HSE06 gives V on Mg's site in Ag2MgSiTe4 (I-42m) an ε(1+/0) − Ev of 0.07 eV and a donor ionization energy (1+/0) of 1.35 eV.
r²SCAN with HSE06 band edges predicts that K on Ba's site in BaSi4O9 (P321) (remark: further charges may be stable) has an acceptor ionization energy (0/1−) of 1.44 eV and an Ec − ε(0/1−) of 5.01 eV.
r²SCAN with HSE06 band edges gives Mo_N in layered hexagonal MoMgN₂ an ε(1−/2−) − Ev of 1.16 eV and an Ec − ε(1−/2−) of 0.08 eV.
HSE06 predicts that Si on Al's site in Ag2GaAlS4 (I-4) has an ε(1+/0) − Ev of 2.66 eV and a donor ionization energy (1+/0) of 0.04 eV.
r²SCAN+rVV10 with HSE06 band edges predicts that S_Cl in antifluorite PtK₂Cl₆ has an ε(1+/0) − Ev of 1.17 eV, a donor ionization energy (1+/0) of 1.90 eV, an acceptor ionization energy (0/1−) of 2.73 eV and an Ec − ε(0/1−) of 0.34 eV.
HSE06 predicts that Mg on Si's site next to Mg on Si's site in 4H-SiC (P63mc) (remark: Mg_Si–Mg_Si can rearrange into a lower defect) has an ε(1+/0) − Ev of 0.26 eV, a donor ionization energy (1+/0) of 2.88 eV, an acceptor ionization energy (0/1−) of 0.65 eV, an Ec − ε(0/1−) of 2.49 eV, an ε(1−/2−) − Ev of 1.06 eV and an Ec − ε(1−/2−) of 2.08 eV.
DD-RSH-CAM predicts that interstitial K in KIO4 (I41/a) (remark: further charges may be stable) has an ε(1+/0) − Ev of 5.98 eV and a donor ionization energy (1+/0) of 1.52 eV.
HSE06 predicts that Ga on C's site in Si2(CN2)N2 (Aea2) has an acceptor ionization energy (0/1−) of 1.63 eV and an Ec − ε(0/1−) of 4.16 eV.
r²SCAN with HSE06 band edges gives Si vacancy in BaSi2O2N2 (Pbcn) an ε(1+/0) − Ev of 1.75 eV, a donor ionization energy (1+/0) of 2.69 eV, an acceptor ionization energy (0/1−) of 2.89 eV, an Ec − ε(0/1−) of 1.54 eV, an ε(1−/4−) − Ev of 2.98 eV and an Ec − ε(1−/4−) of 1.46 eV.
r²SCAN with HSE06 band edges predicts that V_O in B-type Sc₂O₃ (C2/m) (Wyckoff site 4i, x = 0.03, y = 0, z = 0.66) (remark: further charges may be stable) has an ε(2+/1+) − Ev of 3.55 eV, an Ec − ε(2+/1+) of 1.68 eV, an ε(1+/0) − Ev of 4.04 eV and a donor ionization energy (1+/0) of 1.19 eV.
r²SCAN with HSE06 band edges predicts that Hf_Zr in ordered Hf₀.₂₅Zr₀.₇₅O₂ (I4̄2m) (Wyckoff 4d, x = 0, y = 0.5, z = 0.25) (remark: Its formation energy is below zero at every Fermi level, so either the crystal takes up this defect in bulk, or a competing phase that would limit it isn't listed) has an ε(2+/0) − Ev of 1.23 eV and an Ec − ε(2+/0) of 4.60 eV.
HSE06 gives Oᵢ in WLa₆O₁₂ (R3̄) an ε(2+/0) − Ev of 1.02 eV, an Ec − ε(2+/0) of 3.55 eV, an ε(0/2−) − Ev of 1.96 eV and an Ec − ε(0/2−) of 2.61 eV.